Crystal & Symmetry & Case & Functional & Remark & E$_{form}$ [eV] \\
\hline
Cd3Zn3S4Te2 & P3m1 & neutral S vacancy (site 2 of 4), 36-atom cell, from the pure elements & hybrid DFT (HSE06) & - & 3.3 \\
β-silver mercury iodide & - & neutral I vacancy, 35-atom supercell, elemental reference states & DFT (r2SCAN) & - & 2.2 \\
In3AlAs4 & R-3m & neutral Al-on-In antisite (site 1 of 2), 32-atom cell, from the pure elements & optB88-vdW & doubtful: it includes the strain energy of another functional's geometry & -0.5 \\
Cd3Hg4ZnS8 & Pm & neutral Cu interstitial, 32-atom cell, from the pure elements & hybrid DFT (HSE06) & doubtful: it includes the strain energy of another functional's geometry & 1.6 \\
Zr$_{2}$Se$_{3}$Te & - & neutral Zr vacancy (next to 4 Se and 2 Te) in a sheet, 24-atom supercell, elemental reference states & DFT (r2SCAN) & - & 5.7 \\
CaTi2IrO8 & Cmmm & neutral O vacancy (next to 2 Ti), 24-atom cell, from the pure elements & LAK & doubtful: it includes the strain energy of another functional's geometry & 0.9 \\
Sn$_{3}$Rh$_{6}$SrAs & P-6m2, hexagonal & neutral native Sr interstitial, 33-atom supercell, elemental reference states & DFT (PBEsol) & - & 4.6 \\
NiHfP & Pnma, orthorhombic & neutral Ni vacancy, 24-atom supercell, elemental reference states & DFT (r2SCAN) & - & 0.9 \\
AgRh$_{3}$Ba$_{8}$ & R-3m, rhombohedral & neutral Rh vacancy, 24-atom supercell, elemental reference states & r²SCAN+SOC & doubtful: it includes the strain energy of another functional's geometry & 0.3 \\
Pd$_{12}$Mo & Im-3, cubic & neutral Pd vacancy, Pd-rich limit, 26-atom supercell & DFT (r2SCAN) & - & 1.4 \\
MgY2HfO6 & P21/c & neutral Mg vacancy, 40-atom cell, from the pure elements & hybrid DFT (HSE06) & doubtful: it includes the strain energy of another functional's geometry & 10.7 \\
HfScSb & P4/nmm, tetragonal & neutral Ar at an interstitial site, 24-atom supercell, elemental reference states & optB86b-vdW & doubtful: it includes the strain energy of another functional's geometry & 4.9 \\